First-principles data

Tl$_3$TbBi$_2$S$_6$ (C2/m); r2SCAN+rVV10 shifted to the HSE06 gap; long-wavelength index of refraction: 3.16; high-frequency dielectric constant: 9.98; index of refraction n for 589 nm light: 3.79; long-wavelength Δn: 0.041; 589 nm birefringence: 0.042; photon energy hν at the 1 per micron onset of direct absorption: 2.13 eV
Cu2GaCrO4 (P-3m1); r2SCAN+U shifted to the HSE06 gap; long-wavelength index of refraction: 2.29; high-frequency dielectric constant: 5.26; index of refraction n for 589 nm light: 2.41; long-wavelength Δn: 0.218; 589 nm birefringence: 0.280; Abbe number (ν$_d$): 15
CdSiN$_2$ (Pna2$_1$); r2SCAN shifted to the HSE06 gap; long-wavelength index of refraction: 2.21; high-frequency dielectric constant: 4.88; index of refraction n for 589 nm light: 2.27; long-wavelength Δn: 0.066; 589 nm birefringence: 0.078; Abbe number (ν$_d$): 26
ErHo2Li3Se6 (C2/m); r2SCAN shifted to the HSE06 gap; long-wavelength index of refraction: 2.46; high-frequency dielectric constant: 6.07; index of refraction n for 589 nm light: 2.63; long-wavelength Δn: 0.109; 589 nm birefringence: 0.149; photon energy hν at the 1 per micron onset of direct absorption: 3.58 eV
YVRh2Bi2 (Pmn21); r2SCAN shifted to the HSE06 gap; long-wavelength index of refraction: 4.49; high-frequency dielectric constant: 20.2; index of refraction n for 589 nm light: 5.34; long-wavelength Δn: 0.043; 589 nm birefringence: 0.559; photon energy hν at the 1 per micron onset of direct absorption: 1.41 eV
CaSnB2S6 (R-3); r2SCAN shifted to the HSE06 gap; long-wavelength index of refraction: 2.47; high-frequency dielectric constant: 6.12; index of refraction n for 589 nm light: 2.93; long-wavelength Δn: 0.416; 589 nm birefringence: 0.861; photon energy hν at the 1 per micron onset of direct absorption: 2.09 eV
Cu$_2$PuBr$_6$ (P2$_1$/c); r2SCAN+rVV10 shifted to the HSE06 gap; long-wavelength index of refraction: 2.43; high-frequency dielectric constant: 5.90; index of refraction n for 589 nm light: 2.11; long-wavelength Δn: 0.349; 589 nm birefringence: 0.744; photon energy hν at the 1 per micron onset of direct absorption: 1.31 eV
HoLu2N3 (P-3m1); r2SCAN shifted to the HSE06 gap; long-wavelength index of refraction: 3.02; high-frequency dielectric constant: 9.13; index of refraction n for 589 nm light: 3.14; long-wavelength Δn: 0.005; 589 nm birefringence: 0.005; photon energy hν at the 1 per micron onset of direct absorption: 1.50 eV
Fe$_5$O$_4$F$_8$ (Cmmm); r2SCAN+U shifted to the HSE06 gap; long-wavelength index of refraction: 2.04; high-frequency dielectric constant: 4.14; index of refraction n for 589 nm light: 2.28; long-wavelength Δn: 0.494; 589 nm birefringence: 0.810; photon energy hν at the 1 per micron onset of direct absorption: 2.57 eV
ZrHSeBr (R3m); r2SCAN+rVV10 shifted to the HSE06 gap; long-wavelength index of refraction: 2.72; high-frequency dielectric constant: 7.40; index of refraction n for 589 nm light: 2.99; long-wavelength Δn: 0.238; 589 nm birefringence: 0.370; photon energy hν at the 1 per micron onset of direct absorption: 2.72 eV
C$_6$H$_6$OS$_4$ (Cc); r2SCAN+rVV10 shifted to the HSE06 gap; long-wavelength index of refraction: 1.92; high-frequency dielectric constant: 3.67; index of refraction n for 589 nm light: 1.97; long-wavelength Δn: 0.269; 589 nm birefringence: 0.303; Abbe number (ν$_d$): 20
Tl$_2$PdF$_5$ (P4/mmm); r2SCAN shifted to the HSE06 gap; long-wavelength index of refraction: 1.98; high-frequency dielectric constant: 3.93; index of refraction n for 589 nm light: 2.19; long-wavelength Δn: 0.602; 589 nm birefringence: 1.041; photon energy hν at the 1 per micron onset of direct absorption: 3.01 eV
C$_{28}$H$_{26}$N$_4$O$_6$ (P-1); r2SCAN+rVV10 shifted to the HSE06 gap; long-wavelength index of refraction: 1.82; high-frequency dielectric constant: 3.30; index of refraction n for 589 nm light: 1.90; long-wavelength Δn: 0.645; 589 nm birefringence: 0.789; photon energy hν at the 1 per micron onset of direct absorption: 3.74 eV
Al$_5$P$_3$Se$_3$ (Pmm2); r2SCAN shifted to the HSE06 gap; long-wavelength index of refraction: 2.52; high-frequency dielectric constant: 6.37; index of refraction n for 589 nm light: 2.67; long-wavelength Δn: 0.028; 589 nm birefringence: 0.033; photon energy hν at the 1 per micron onset of direct absorption: 3.43 eV
RbAuH3 (I4/mmm); r2SCAN shifted to the HSE06 gap; long-wavelength index of refraction: 2.16; high-frequency dielectric constant: 4.68; index of refraction n for 589 nm light: 2.34; long-wavelength Δn: 0.214; 589 nm birefringence: 0.327; Abbe number (ν$_d$): 7.6
Na$_2$Ni(NH$_3$)$_2$(NH$_2$)$_4$ (I4/m); r2SCAN+rVV10 shifted to the HSE06 gap; long-wavelength index of refraction: 1.63; high-frequency dielectric constant: 2.67; index of refraction n for 589 nm light: 1.66; long-wavelength Δn: 0.027; 589 nm birefringence: 0.026; Abbe number (ν$_d$): 29